First-principles data

Calculations on AgIn₂AsTe₂ [I-4m2, No. 119] with r2SCAN yield a ΔH_f of -0.37 eV atom⁻¹. With PBEsol, we obtain for TaAgZn₂ [P4mm, No. 99] an intrinsic resistivity at 300 K of 10.8 μΩ cm.